{"formula": "cerium niobium oxide (Ce3NbO7)", "sg": "#63", "xc": "r2SCAN+U shifted to the HSE06 gap", "computed onset above band gap [eV]": 0.02, "onset of direct absorption at 10 per μm [eV]": 5.48, "direct absorption at 589 nm [per μm]": 1.4, "efficiency of an ideal solar cell 0.5 μm thick by direct absorption [%]": 17.9}
{"formula": "Ca2In5Sn intermetallic", "sg": "#55", "xc": "DFT-r2SCAN", "computed band gap with spin-orbit coupling [eV]": 0.00}
{"formula": "Mg5Zn intermetallic", "sg": "#8", "xc": "DFT-r2SCAN", "mean Bader basin volume (Mg) [Å³]": 12.8, "mean Bader basin volume (Zn) [Å³]": 38.3}
{"formula": "AlPS4", "sg": "#2", "xc": "r2SCAN+rVV10", "hole mass (at 12° from a) [m_e]": 1.1, "hole mass (at 12° from [01−1]) [m_e]": 2.2, "hole mass (at 20° from [011]) [m_e]": 4.3}
{"formula": "potassium sodium copper phosphide (KNaCuP)", "sg": "#11", "xc": "DFT-r2SCAN", "volume [Å³ per atom]": 22.7}
{"formula": "Bi2GeTe4", "sg": "#166", "xc": "r2SCAN+rVV10 shifted to the HSE06 gap", "refractive index at 589 nm (across c)": 6.13, "refractive index at 589 nm (along c)": 7.22}
{"formula": "NiZnP2O7", "sg": "#2", "xc": "r2SCAN+U", "electrons per atom (filled shells, O 2p)": 5.1, "band centre from the valence band top (filled shells, O 2p) [eV]": -3.33}
{"formula": "EuMgPb", "sg": "Pnma", "xc": "DFT-r2SCAN", "field gradient Vzz (Eu) [×10²¹ V/m²]": 4.55, "field gradient's asymmetry (Eu)": 0.38, "quadrupole coupling size (Eu) [MHz]": 99.3, "highest NQR line (Eu) [MHz]": 29.0, "field gradient Vzz (Mg) [×10²¹ V/m²]": 0.53, "field gradient's asymmetry (Mg)": 0.30}
{"formula": "Rb2CsSbCl6", "sg": "#146", "xc": "r2SCAN + spin-orbit coupling", "valence spin splitting [meV]": 0.00, "conduction split off energy [eV]": 0.55, "conduction spin splitting [meV]": 23, "conduction spin splitting coefficient α [eV Å]": 0.17}
{"formula": "Ba2CaPd4In3 intermetallic", "sg": "#115", "xc": "DFT-r2SCAN", "permittivity at 633 nm (ε1)": -8.0, "permittivity at 633 nm (ε2)": 11}
{"formula": "LiV2(PO4)(P2O7)", "sg": "C2", "xc": "r2SCAN+U", "field gradient Vzz (Li) [×10²¹ V/m²]": 0.133, "field gradient's asymmetry (Li)": 0.88, "quadrupole coupling size (Li) [MHz]": 0.129, "highest NQR line (Li) [MHz]": 0.072}
{"formula": "cubic Laves phase Ir2Ho", "xc": "DFT-r2SCAN", "remark": "4f levels left out", "computed band gap [eV]": 0.00}